Calculated properties

r²SCAN run on TaMnCa2O6 [P21/c, no. 14] finished: enthalpy of formation = -3.04 eV/atom
r²SCAN run on NbTiLaCaO6 [Cc, no. 9] finished: enthalpy of formation = -3.28 eV/atom
r2SCAN+rVV10 run on TiTl4O4 [P-1, no. 2] finished: enthalpy of formation = -1.61 eV/atom
r²SCAN run on Mo2SiO5 [P21/c, no. 14] finished: enthalpy of formation = -2.27 eV/atom
r²SCAN run on Zn2PdNb [C2/m, no. 12] finished: enthalpy of formation = -0.30 eV/atom
r2SCAN+rVV10 run on TiAl2S4 [P-3m1, no. 164] finished: enthalpy of formation = -1.31 eV/atom
r2SCAN+U run on HfMoO4 [Pc] finished: enthalpy of formation = -2.95 eV/atom
r²SCAN run on orthorhombic FeB4 finished: enthalpy of formation = -0.09 eV/atom
r²SCAN run on ThC [P63/mmc, no. 194] finished: enthalpy of formation = -0.34 eV/atom; vs experimental value: ThC (cubic, Fm-3m): formation enthalpy = -125.5 kJ/mol (298 K)
r²SCAN run on PbNaCs4NS3 [P-1, no. 2] finished: enthalpy of formation = -0.98 eV/atom
r²SCAN run on Ir5Os2Ru3Re2 [Amm2, no. 38] finished: enthalpy of formation = -0.08 eV/atom
r²SCAN run on Au4MoO4 [P-42m] finished: enthalpy of formation = -0.75 eV/atom
r²SCAN run on BaLiB8 [P4mm, no. 99] finished: enthalpy of formation = -0.41 eV/atom
r²SCAN run on Nb2Cd2O6F [Fd-3m, no. 227] finished: enthalpy of formation = -2.36 eV/atom
r²SCAN run on HfGaN [P3m1, no. 156] finished: enthalpy of formation = -1.04 eV/atom
r2SCAN+U run on TiNi2SiO6 [P21/c, no. 14] finished: enthalpy of formation = -2.40 eV/atom
r²SCAN run on Ga5Fe3O12 [P21, no. 4] finished: enthalpy of formation = -1.91 eV/atom
r2SCAN+rVV10 run on W2LaAs5 [P21, no. 4] finished: enthalpy of formation = -0.43 eV/atom
r2SCAN+rVV10 run on MnPo2 [R-3m, no. 166] finished: enthalpy of formation = -0.22 eV/atom
r2SCAN+rVV10 run on BiScSe3 [Fddd] finished: enthalpy of formation = -1.17 eV/atom
r²SCAN run on SnAg6F12 [R-3, no. 148] finished: enthalpy of formation = -1.65 eV/atom
r2SCAN+rVV10 run on K5Ti6Te12 [C2/m] finished: enthalpy of formation = -1.01 eV/atom
r²SCAN run on Ni2NbTi [R3m, no. 160] finished: enthalpy of formation = -0.30 eV/atom
r²SCAN run on Ru3Ge2 [R-3m] finished: enthalpy of formation = -0.01 eV/atom